Simulation summary

[HSE06 on r2SCAN+rVV10 geometries] Hf0.5Zr0.5O2 in the antipolar Pbca structure with a cation-site Si doping level of 6.25%, zero external stress, random alloy modelled by one Hf15Zr15Si2O64 SQS (remark: not checked against measurements): total energy relative to the ferroelectric orthorhombic phase (Pca21) = 30.0 meV per formula unit
[transition-state theory on optB88-vdW//r2SCAN+rVV10] bare (100) face of TiN, reaction MoCl5 → MoCl4* + Cl* at a full inhibitor layer of ethanol (bound by EtOH → C2H5O* + ½ H2; 6.7 per nm²), less one molecule per cell,, cell footprint 1.78 nm², gas pressure set to 10 Pa (remark: not checked against measurements; from a constrained structure, not a true saddle; with estimated vibrations): log10 of the forward rate constant from the adsorbed state (s⁻¹) at 400 °C = 8.2
[HSE06-D3(BJ)//r2SCAN+rVV10 with a ωB97M-V cluster correction] OH-terminated amorphous SiO2 (4.1 OH nm⁻²), etch step (*O)SiCl3 + HF(g) → *OH + SiCl3F(g) (HF breaking the last Si-O back bond; once the site has reacted with 2 HCl), reacting Si: initial d(Si-O) = 1.61 Å, d(Si-Cl) = 2.01, 2.03, 2.04 Å, 1.61 Å bond broken, 1.45 nm² supercell (remark: r2SCAN+rVV10 missed its lab check on barriers; one patch of a glass that a learned potential made; one site of one small amorphous model; the surface is metastable, as it has a lower form): activation energy E_a with respect to the adsorbed reactant state = 1.50 eV, E_TS (relative to separated reactants) = 0.89 eV, reverse barrier from the adsorbed products = 1.26 eV
[DFT-PBEsol] P42/nmc tetragonal Hf0.5Zr0.5O2 containing 12.5% scandium and 12.5% niobium on the metal sites, zero external stress, random alloy modelled by one Hf12Zr12Sc4Nb4O64 SQS (remark: the same calculation in r2SCAN+rVV10 missed its lab check): mean strain-clamped static permittivity, electronic plus ionic = 56.2, lowest principal clamped static permittivity ε^S = 20.5, intermediate principal component of the static permittivity tensor (clamped) = 56.9, largest principal static ε_r at constant strain = 91.0
[r2SCAN+rVV10] Na and Ga co-doped wurtzite ZnO (4.17% and 4.17% of cation sites, respectively), zero external stress, random alloy modelled by one Zn44Na2Ga2O48 SQS: (Z*_11 + Z*_22)/2 of Zn, mean, with axis 3 along c = 2.08 e, mean c-axis Born effective charge of Zn = 2.12 e, (Z*_11 + Z*_22)/2 of Na, mean, with axis 3 along c = 1.01 e, mean c-axis Born effective charge of Na = 1.05 e, (Z*_11 + Z*_22)/2 of Ga, mean, with axis 3 along c = 2.75 e, mean c-axis Born effective charge of Ga = 2.79 e
[r2SCAN+rVV10] (2×1) Si(100) with one fluorine atom chemisorbed on each atom of the surface dimers, etch step F2(g) → F (on a further Si and a further Si) + F (on the site's neighbour Si), with the surface's Si-Si parted (the first reaction of F2 near the Si-Si dimer bond of (*O)2(*SiF)SiF; O inserted in two of its back bonds), computational cell spanning 1.18 nm² in the surface plane (remark: not checked against measurements): energy of adsorption before reaction (negative = favourable) = -0.17 eV, energy of reaction (infinitely separated reactants to product) = -6.67 eV
[r2SCAN+rVV10] OH-containing amorphous SiO2 (OH/Si molar ratio 1/6, cell composition Si36O75H6), reaction Si-O + HF → Si-F + H-O of one molecule with one Si-O bond, product state for one 1.64 Å Si–O bond chosen for a low-energy transition state, attacked Si bonded to 4 O, leaving O bonded to 2 Si with a bond angle of 120° (remark: the glass is a bond-switching model): Bader charge on the attacked Si atom = 3.28 e, Bader charge of the leaving oxygen = -1.45 e, partial charge (Bader) on the molecule's F = -0.85 e, Bader effective charge of the H atom that undergoes transfer = 0.65 e
[r2SCAN+rVV10] HfO2 (Pca2₁), biaxially strained (-3%) (001) film, monodomain state, direction 1 the long axis and direction 3 the polar axis, with P measured from fluorite: clamped-ion piezoelectric coefficient e33 = 0.69 C/m², e33^int = -1.20 C/m², clamped-ion component C33 of the elastic tensor = 480 GPa